Task: estimate the HSE06 result for the Fe interstitial (Feᵢ) in monoclinic hafnium dioxide (P2₁/c) (charge -1, spin 1/2, about C1 symmetry, nucleus: Hf with 7 O at 2.04 to 2.25 Å, 4.43 Å from the atom with the most spin) (remark: hardly checked against measurements for such a metal; the orbital term is left out, and may be large; the isotropic part lacks core polarization).
Answer: isotropic component of the ¹⁷⁷Hf hyperfine tensor 10.5 MHz and ¹⁷⁷Hf dipolar HFC A_dip (A∥ = A_iso + 2A_dip) 0.84 MHz